Al2Sc in Fd-3m, no. 227, randomly located scandium vacancy defects (V_Sc), 18% of Sc sites, equivalent to 5.9 per 100 total lattice sites by GGA-PBEsol → RMS atomic displacement from lattice sites 0.05 Å, largest principal strain against the perfect crystal at equal volume (in any cell, uncertain by up to 2 points) 0.1 %
TiSi2 in Fddd, randomly placed B atoms on Si sites, 2.9 per 100 lattice sites, or 4% of the Si sites by GGA-PBEsol → RMS atomic displacement from lattice sites 0.09 Å, largest principal strain against the perfect crystal at equal volume (in any cell, uncertain by up to 2 points) 0.2 %
tantalum(III) nitride (TaN) in Fm-3m, no. 225, Al randomly substituted for Ta, 12% of Ta sites, equivalent to 5.8 per 100 total lattice sites by GGA-PBEsol (remark: the perfect host distorts too; part may come from the host's own distortion) → RMS atomic displacement from lattice sites 0.16 Å, largest principal strain against the perfect crystal at equal volume (in any cell, uncertain by up to 2 points) 1.7 %
dimolybdenum nitride (Mo2N) in I4_1/amd, no. 141, O randomly substituted for N, 9% of N sites, equivalent to 3.1 per 100 total lattice sites by GGA-PBEsol (remark: the perfect host distorts too; even the perfect host changes shape in PBEsol, so it may not keep this structure) → RMS atomic displacement from lattice sites 0.10 Å, largest principal strain against the perfect crystal at equal volume (in any cell, uncertain by up to 2 points) 0.5 %
ruthenium monosilicide (RuSi) in Pm-3m, no. 221, Si randomly substituted for Ru, 24% of Ru sites, equivalent to 11.8 per 100 total lattice sites by GGA-PBEsol (remark: the lattice partly rebuilt itself on relaxing; a cell changed shape, which a film might not allow; not fully relaxed) → RMS atomic displacement from lattice sites 0.70 Å, largest principal strain against the perfect crystal at equal volume (in any cell, uncertain by up to 2 points) 4.6 %
tungsten silicide (WSi2) in I4/mmm, no. 139, anti-site disordering, long-range order parameter S = 0.76, with 1 fully ordered and 0 fully disordered by GGA-PBEsol → RMS atomic displacement from lattice sites 0.26 Å, largest principal strain against the perfect crystal at equal volume (in any cell, uncertain by up to 2 points) 2.2 %
nickel disilicide (NiSi2) in Fm-3m, no. 225, randomly distributed O interstitials, 5.8 defects per 100 lattice sites by GGA-PBEsol (remark: not fully relaxed) → RMS atomic displacement from lattice sites 0.23 Å, largest principal strain against the perfect crystal at equal volume (in any cell, uncertain by up to 2 points) 1.2 %, average interstitial–Si coordination number 2, average interstitial–Ni coordination number 1
zirconium monosilicide (ZrSi) in Cmcm, no. 63, anti-site disordering, long-range order parameter S = 0.75, with 1 fully ordered and 0 fully disordered by GGA-PBEsol (remark: the lattice partly rebuilt itself on relaxing; a cell changed shape, which a film might not allow) → RMS atomic displacement from lattice sites 0.47 Å, largest principal strain against the perfect crystal at equal volume (in any cell, uncertain by up to 2 points) 4.2 %
Ru2Al3 in I4/mmm, no. 139, randomly distributed O interstitials, 3.0 defects per 100 lattice sites by GGA-PBEsol → RMS atomic displacement from lattice sites 0.12 Å, largest principal strain against the perfect crystal at equal volume (in any cell, uncertain by up to 2 points) 2.2 %, average interstitial–Al coordination number 3.1, average interstitial–Ru coordination number 1
zirconium disilicide (ZrSi2) in Cmcm, no. 63, randomly located silicon vacancy defects (V_Si), 18% of Si sites, equivalent to 11.8 per 100 total lattice sites by GGA-PBEsol → RMS atomic displacement from lattice sites 0.16 Å, largest principal strain against the perfect crystal at equal volume (in any cell, uncertain by up to 2 points) 1.3 %
CuAl2 in I4/mcm, randomly placed Cu vacancies, 2.9 per 100 lattice sites, or 9% of the Cu sites by GGA-PBEsol → RMS atomic displacement from lattice sites 0.05 Å, largest principal strain against the perfect crystal at equal volume (in any cell, uncertain by up to 2 points) 0.9 %
tantalum heminitride (Ta2N) in P-3m1, no. 164, H randomly substituted for N, 36% of N sites, equivalent to 12.1 per 100 total lattice sites by GGA-PBEsol (remark: a cell changed shape, which a film might not allow) → RMS atomic displacement from lattice sites 0.17 Å, largest principal strain against the perfect crystal at equal volume (in any cell, uncertain by up to 2 points) 8.0 %
nickel monosilicide (NiSi) in Pnma, no. 62, B randomly substituted for Si, 12% of Si sites, equivalent to 6.2 per 100 total lattice sites by GGA-PBEsol (remark: a cell changed shape, which a film might not allow) → RMS atomic displacement from lattice sites 0.14 Å, largest principal strain against the perfect crystal at equal volume (in any cell, uncertain by up to 2 points) 4.2 %
tantalum(IV) carbide (TaC) in Fm-3m, no. 225, Al randomly substituted for Ta, 6% of Ta sites, equivalent to 2.9 per 100 total lattice sites by GGA-PBEsol → RMS atomic displacement from lattice sites 0.02 Å, largest principal strain against the perfect crystal at equal volume (in any cell, uncertain by up to 2 points) 0.1 %
moly disilicide (MoSi2) in I4/mmm, no. 139, randomly distributed N interstitials, 5.8 defects per 100 lattice sites by GGA-PBEsol → RMS atomic displacement from lattice sites 0.13 Å, largest principal strain against the perfect crystal at equal volume (in any cell, uncertain by up to 2 points) 1.6 %, average interstitial–Si coordination number 2.5, average interstitial–Mo coordination number 1.9
dipalladium silicide (Pd2Si) in P-62m, no. 189, anti-site disordering, long-range order parameter S = 0.90, with 1 fully ordered and 0 fully disordered by GGA-PBEsol (remark: part may come from the host's own distortion; a cell changed shape, which a film might not allow) → RMS atomic displacement from lattice sites 0.43 Å, largest principal strain against the perfect crystal at equal volume (in any cell, uncertain by up to 2 points) 4.2 %